{"compound": "fcc Rh(111) / melt-quenched Ta3SiN2 (≈ 10 Å) / fcc Rh(111) trilayer", "system": "selected as lowest-energy of 3 small samples, stacking from the bottom, close-packed rows parallel, aligned leads", "method": "RPBE", "remark": "the same calculation in r2SCAN missed its lab check; a learned potential made the glass; the parted faces rebuild", "work of separation with relaxation, at the weakest rigid cut [J/m2]": 2.70}
{"compound": "amorphous In-Ga-Zn oxide (In:Ga:Zn = 2:2:1)", "system": "O atom (bonded to 1 In and 2 Ga at 1.85 to 2.21 Å), defect-free, quenched sample 2", "method": "HSE06 on r2SCAN geometries", "remark": "such values missed their lab check; a learned potential made the glass", "C_Q (e²qQ/h) of ¹⁷O [MHz]": 5.37}